First-principles data

| Formula | Case | Functional | Remark | Result |
|---|---|---|---|---|
| near-interface W_Ga plus H in an a-HfO₂/a-InGa₃Zn₂O₈ stack | a-InGa₃Zn₂O₈ side of interface 1, d = 1.5 Å | r2SCAN | one site in one model; includes a wider rearrangement of the stack; not checked against measurements | binding energy (positive if bound) relative to a free H atom (charge +3 before and after) 2.00 eV; binding energy (positive if bound) relative to a free H atom (charge +2 before and after) 2.77 eV; binding energy (positive if bound) relative to a free H atom (charge +1 before and after) 3.34 eV; binding energy (positive if bound) relative to a free H atom (Fermi level at the VBM of amorphous InGa3Zn2O8) 5.78 eV; binding energy (positive if bound) relative to a free H atom (Fermi level at mid-gap of amorphous InGa3Zn2O8) 4.93 eV; binding energy (positive if bound) relative to a free H atom (Fermi level at the CBM of amorphous InGa3Zn2O8) 4.07 eV |
| amorphous Al₂O₃/bixbyite In₂O₃(001) heterostructure containing a near-interface Al_In center with extra H | in bixbyite In₂O₃, 1.1 Å from interface 1 | HSE06 | one site in one model; not checked against measurements | binding energy (positive if bound) relative to a free H atom (charge +1 before and after) 5.32 eV; binding energy (positive if bound) relative to a free H atom (Fermi level at the VBM of bixbyite In2O3) 4.55 eV; binding energy (positive if bound) relative to a free H atom (Fermi level at mid-gap of bixbyite In2O3) 4.81 eV; binding energy (positive if bound) relative to a free H atom (Fermi level at the CBM of bixbyite In2O3) 3.51 eV |
| Si dangling bond (backed by two O and one Ge) with added H near the interface of SiO2 on Ge(001) | a-SiO₂ side of interface 2, d = 1.1 Å | HSE06 | one site in one model; a nearby site is lower; a lower state of another sort isn't counted; a lower structure may be missing; this method missed its lab check | binding energy (positive if bound) relative to a free H atom (charge 0 before and after) 3.76 eV |
| Mg on Zn's site with added H near the interface of amorphous HfO2 on amorphous InGaZn4O7 | 2.3 Å into the amorphous InGaZn4O7 from interface 1 | HSE06 | one site in one model; not checked against measurements | binding energy (positive if bound) relative to a free H atom (Fermi level at the VBM of amorphous InGaZn4O7) 5.55 eV; binding energy (positive if bound) relative to a free H atom (Fermi level at mid-gap of amorphous InGaZn4O7) 4.31 eV; binding energy (positive if bound) relative to a free H atom (Fermi level at the CBM of amorphous InGaZn4O7) 3.07 eV |
| Ga vacancy with added H near the interface of amorphous SiO2 on amorphous InGaZnO4 (model 2) | a-InGaZnO₄ side of interface 1, d = 2.4 Å | HSE06 | one site in one model; includes a wider rearrangement of the stack; not checked against measurements | binding energy (positive if bound) relative to a free H atom (charge -2 before and after) 4.82 eV; binding energy (positive if bound) relative to a free H atom (Fermi level at the VBM of amorphous InGaZnO4) 5.56 eV; binding energy (positive if bound) relative to a free H atom (Fermi level at mid-gap of amorphous InGaZnO4) 4.24 eV |
| oxygen vacancy with incorporated hydrogen near the interface between amorphous Al₂O₃ and the amorphous InGa₃Zn₂O₈ beneath it | a-InGa₃Zn₂O₈ side of interface 1, d = 0.3 Å | r2SCAN | one site in one model; not checked against measurements | binding energy (positive if bound) relative to a free H atom (charge +1 before and after) 3.06 eV |
| an O vacancy with added H near the interface of amorphous Al2O3 on amorphous InGaZnO4 | 1.4 Å into the amorphous Al2O3 from interface 2 | HISS | one site in one model; a nearby site is lower; a lower state of another sort isn't counted; a lower structure may be missing; not checked against measurements | binding energy (positive if bound) relative to a free H atom (Fermi level at the CBM of amorphous InGaZnO4) 2.62 eV |
| an O vacancy with added H near the interface of amorphous Al2O3 on amorphous In3GaZn2O8 | 5.2 Å into the amorphous Al2O3 from interface 1 | HSE06 | one site in one model; a nearby site is lower; a lower state of another sort isn't counted; a lower structure may be missing; the passivant doesn't stay bonded at the defect; includes a wider rearrangement of the stack; not checked against measurements | binding energy (positive if bound) relative to a free H atom (Fermi level at the VBM of amorphous In3GaZn2O8) 5.88 eV; binding energy (positive if bound) relative to a free H atom (Fermi level at mid-gap of amorphous In3GaZn2O8) 4.75 eV; binding energy (positive if bound) relative to a free H atom (Fermi level at the CBM of amorphous In3GaZn2O8) 3.62 eV |
| oxygen vacancy with incorporated hydrogen near the interface between amorphous Al₂O₃ and the amorphous InGaZn₄O₇ beneath it | a-InGaZn₄O₇ side of interface 1, d = 2.2 Å | r2SCAN | one site in one model; the passivant doesn't stay bonded at the defect; not checked against measurements | binding energy (positive if bound) relative to a free H atom (charge +1 before and after) 3.42 eV; binding energy (positive if bound) relative to a free H atom (Fermi level at the CBM of amorphous InGaZn4O7) 2.81 eV |
| C_Si + H near the SiO₂/Si(001) interface | at a depth of 3.8 Å in the Si from interface 1 | r2SCAN | one site in one model; not checked against measurements | binding energy (positive if bound) relative to a free H atom (charge 0 before and after) 2.06 eV; binding energy (positive if bound) relative to a free H atom (Fermi level at the VBM of Si) 2.06 eV; binding energy (positive if bound) relative to a free H atom (Fermi level at mid-gap of Si) 2.06 eV; binding energy (positive if bound) relative to a free H atom (Fermi level at the CBM of Si) 2.06 eV |
| hydrogen–oxygen-vacancy complex in the vicinity of the Si(001)–HfO₂ interface | 0.3 Å into the amorphous HfO2 from interface 1, the upper (001) face of Si against HfO2 | HSE06 | one site in one model; a lower structure may be missing; the passivant doesn't stay bonded at the defect; the defect moves or rebonds away from this site; not checked against measurements | binding energy (positive if bound) relative to a free H atom (charge +2 before and after) 3.93 eV |
| near-interface W_In plus H in an a-HfO₂/a-In₃GaZn₂O₈ stack | a-In₃GaZn₂O₈ side of interface 1, d = 1.3 Å | r2SCAN | one site in one model; includes a wider rearrangement of the stack; not checked against measurements | binding energy (positive if bound) relative to a free H atom (charge +2 before and after) 2.73 eV |
| substitutional C on the Si site with added H near the SiO₂/4H-SiC{0001} interface | 5.8 Å into the 4H-SiC from its (0001) silicon-face interface with SiO₂ (interface 1) | HISS | one site in one model; the passivant doesn't stay bonded at the defect; not checked against measurements | binding energy (positive if bound) relative to a free H atom (charge +1 before and after) 3.62 eV; binding energy (positive if bound) relative to a free H atom (charge 0 before and after) 2.05 eV; binding energy (positive if bound) relative to a free H atom (Fermi level at the VBM of 4H-SiC) 3.62 eV; binding energy (positive if bound) relative to a free H atom (Fermi level at mid-gap of 4H-SiC) 2.05 eV |
| Al on In's site with added H near the interface of amorphous HfO2 on amorphous In2O3 | 6.7 Å into the amorphous In2O3 from interface 1 | r2SCAN | one site in one model; not checked against measurements | binding energy (positive if bound) relative to a free H atom (Fermi level at the VBM of amorphous In2O3) 4.77 eV; binding energy (positive if bound) relative to a free H atom (Fermi level at mid-gap of amorphous In2O3) 4.20 eV; binding energy (positive if bound) relative to a free H atom (Fermi level at the CBM of amorphous In2O3) 3.64 eV |
| P on Si's site with added H near the interface of HfO2/SiO2 on Si0.75Ge0.25(001) strained to Si | 3.1 Å below interface 1 on the Si₀.₇₅Ge₀.₂₅ side, top SiO₂/Si₀.₇₅Ge₀.₂₅(001) interface | r2SCAN | one site in one model; the passivant doesn't stay bonded at the defect; not checked against measurements | binding energy (positive if bound) relative to a free H atom (Fermi level at the VBM of Si0.75Ge0.25) 1.54 eV; binding energy (positive if bound) relative to a free H atom (Fermi level at mid-gap of Si0.75Ge0.25) 1.82 eV; binding energy (positive if bound) relative to a free H atom (Fermi level at the CBM of Si0.75Ge0.25) 2.11 eV |
| a Ga dangling bond (backed by three As) with added H near the interface of Al2O3 on In0.5Ga0.5As(110) | 0.8 Å into the In0.5Ga0.5As from interface 2, the lower (110) face of In0.5Ga0.5As against Al2O3 | HISS | one site in one model; a lower structure may be missing; not checked against measurements | binding energy (positive if bound) relative to a free H atom (charge 0 before and after) 3.13 eV; binding energy (positive if bound) relative to a free H atom (Fermi level at the VBM of In0.5Ga0.5As) 1.69 eV; binding energy (positive if bound) relative to a free H atom (Fermi level at mid-gap of In0.5Ga0.5As) 2.11 eV; binding energy (positive if bound) relative to a free H atom (Fermi level at the CBM of In0.5Ga0.5As) 2.53 eV |
| Ge dangling bond (backed by three Ge) with added H near the interface of GeO2 on Ge(001) (model 2) | at a depth of 2.3 Å in the Ge from interface 1 | HISS | one site in one model; a lower structure may be missing; not checked against measurements | binding energy (positive if bound) relative to a free H atom (charge 0 before and after) 3.21 eV; binding energy (positive if bound) relative to a free H atom (Fermi level at the VBM of Ge) 3.21 eV; binding energy (positive if bound) relative to a free H atom (Fermi level at mid-gap of Ge) 3.01 eV; binding energy (positive if bound) relative to a free H atom (Fermi level at the CBM of Ge) 2.55 eV |
| Si dangling bond (backed by two N and one O) with added H near the interface of SiO2 on Si3N4 | a-Si₃N₄ side of interface 2, d = 0.7 Å | HSE06 | one site in one model; its depth differs with its charge; a lower structure may be missing; not checked against measurements | binding energy (positive if bound) relative to a free H atom (Fermi level at the VBM of amorphous Si3N4) 1.98 eV |